{"compound": "trigonal Hg₂Zn₄Se₃Te₃", "space_group": "P3m1, No. 156", "method": "PBE0", "calculated band gap [eV]": 0.84}
{"compound": "BePbSb2", "space_group": "I-42d", "method": "SCAN", "volume [Å³ per atom]": 28.8}
{"compound": "Na2RuI6", "space_group": "R-3", "method": "DFT-PBEsol", "calculated band gap [eV]": 0.00}
{"compound": "tetragonal BaNiSn₂Ge", "space_group": "I4mm, No. 107", "method": "WC", "calculated band gap [eV]": 0.00}
{"compound": "tetragonal SrMg₂Bi₂", "space_group": "I4/mmm, No. 139", "system": "-2% biaxial strain in the (001) plane", "method": "PBEsol+D3", "volume [Å³ per atom]": 29.1}
{"compound": "orthorhombic NbTaAl", "space_group": "Imma, No. 74", "method": "HSEsol", "volume [Å³ per atom]": 17.2}
{"compound": "SnHgS2", "space_group": "P3m1", "method": "N12-SX", "calculated band gap [eV]": 0.64}
{"compound": "tetragonal RuCoNiAl₃", "space_group": "P4mm, No. 99", "system": "-1% biaxial strain in the (110) plane", "method": "DFT-r2SCAN", "lowest optical phonon at the zone centre (negative if imaginary) [cm⁻¹]": 142.4}